| formula | symmetry | case | theory | remark | result | experiment |
|---|---|---|---|---|---|---|
| Li3Y4AgSe8 | R-3m | - | DFT (r2SCAN) | - | modulus of elasticity in shear 24 GPa; Young's modulus 62 GPa | - |
| Sr15Ag4O24 | P2 | - | hybrid DFT (HSE06) | - | calculated bandgap energy 1.45 eV | - |
| Sc2TeSe2 | C2 | - | r²SCAN+rVV10 | - | bulk elastic modulus 51 GPa | - |
| YHf6Pt7Ge7 | R3 | neutral Hf-site vacancy, Hf-rich conditions | DFT (r2SCAN) | - | ΔE_f 4.67 eV | - |
| SrSi4O9 | C2 | - | hybrid DFT (HSE06) | - | magnetic moment 0.00 μ_B/atom | - |
| Sc2AsS | I41/amd | - | DFT (r2SCAN) | - | modulus of elasticity in shear 66 GPa; Young's modulus 161 GPa | - |
| AgVTeO5 | P21/c | - | hybrid DFT (HSE06) | - | calculated bandgap energy 3.75 eV | - |
| Ca2HfO4 | Pbca | - | DFT (r2SCAN) | - | modulus of elasticity in shear 67 GPa; Young's modulus 173 GPa | - |
| SrCaPrSbO6 | P-1 | (-112) surface | DFT (r2SCAN) | - | specific surface energy 1.10 J m⁻² | - |
| Ti6N5 | C2/m | (131) surface | DFT-PBEsol | - | specific surface energy 1.71 J m⁻² | - |
| CsLiTiAs2 | I-4m2 | - | r²SCAN+rVV10 | - | atomic volume 26.6 A^3/atom | - |
| CsLi2ScO3 | Ama2 | - | DFT (r2SCAN) | - | E_f -2.44 eV per atom | - |
| CaRh3As2 | C2/m | - | DFT (r2SCAN) | - | magnetic moment 0.00 μ_B/atom | - |
| Ba8Y4Cu12O25 | Pmmm | - | DFT (r2SCAN) | - | maximum local magnetic moment 0.49 μB; lowest energy among non-FM spin configurations, referenced to FM -50 meV per magnetic atom | YBa2Cu3O6.25 (alloy, P4/mmm): ordered moment 0.45 μB (single crystal, for Cu, in the basal plane, plane Cu2 site, saturation value, neutron diffraction) |
| Fe2P-type Pt2Ge | P-62m | - | DFT (r2SCAN) | - | E_f -0.36 eV per atom | - |
| CdCoS2 | I-42d | - | hybrid DFT (HSE06) | - | calculated direct gap E_g^dir 3.43 eV; calculated E_gap with SO coupling 3.02 eV | - |
| BaY2Te4 | I-42d | - | r²SCAN+rVV10 | - | ρ_calc 5.49 g cm⁻³; energy relative to competing phases 109 meV atom⁻¹; cohesive energy per atom 4.73 eV per atom | - |
| Sr8Ti7O20(O2)2 | P21/c | - | r²SCAN+U | - | modulus of elasticity in shear 80 GPa; Young's modulus 201 GPa | - |
| Cs3Pd4PbSn | Cm | - | r²SCAN+rVV10 | the magnetic order is undecided | maximum local magnetic moment 0.06 μB; spontaneous magnetization 0.02 T; modulus of the electron spin polarization P(E_F) 1 % | - |
| RbPtGa6 | P4/mmm | - | DFT (r2SCAN) | - | modulus of elasticity in shear 27 GPa; Young's modulus 71 GPa | - |
| scheelite zirconium germanate | - | - | DFT (r2SCAN) | - | static ε_r 17.1 | - |
| Ag4(SO4)Te | P213 | - | r²SCANh | - | atomic volume 16.7 A^3/atom | - |
| K12Cd6Te11 | Cm | - | r²SCAN+rVV10 | - | modulus of elasticity in shear 7 GPa; Young's modulus 18 GPa | - |
| Cu2HfO4 | I41/a | - | r²SCAN+U | - | modulus of elasticity in shear 88 GPa; Young's modulus 234 GPa | - |
| (103)-oriented AgTiO2F surface | I4/mcm | - | DFT (r2SCAN) | perhaps lowered by a distortion | specific surface energy 0.49 J m⁻² | - |
| (100)-oriented LiCr4N5 surface | I4/m | - | DFT (r2SCAN) | - | specific surface energy 1.59 J m⁻² | - |
| (11-1)-oriented LiBi4S7 surface | P1 | - | r²SCAN+rVV10 | - | specific surface energy 0.38 J m⁻² | - |
| (2-1-13)-oriented ScAl7O12 surface | R-3 | - | DFT (r2SCAN) | - | specific surface energy 1.88 J m⁻² | - |
| BiScO4 | Cmmm | - | r²SCAN+rVV10 | - | bulk elastic modulus 171 GPa | - |
| (001)-oriented ZrRhIr2Au2 surface | C2/m | - | DFT (r2SCAN) | on (001), next to Au | H2O dissociation barrier starting from the gas-phase molecule at the r2SCAN level 1.74 eV; dissociation barrier of adsorbed H2O (r2SCAN) 1.99 eV; transition-state energy E_TS for dissociative adsorption of H2O (r²SCAN) 1.74 eV; final-state energy for H2O dissociation onto adjacent sites (r2SCAN) 1.60 eV | - |
| Ba2Ru2Cu4P5 | I4/mmm | - | DFT (r2SCAN) | - | calculated bandgap energy 0.00 eV | - |
| InGa3O6 | Cm | - | r²SCAN+rVV10 | - | modulus of elasticity in shear 55 GPa; Young's modulus 128 GPa | - |